DFT results

Formula  Space group  Functional  Drude plasma energy ħΩ_p [eV]  RMS Fermi velocity [×10⁵ m/s]  ρλ [×10⁻¹⁶ Ω m²]  ħω_p,min [eV]  Maximum plasma frequency [eV]  Product of resistivity and electron mean free path along the most favourable axis [×10⁻¹⁶ Ω m²]
Ti3Zn2Al2  Cmmm  DFT-r2SCAN  2.36  2.55  24.4  1.41  3.15  14.6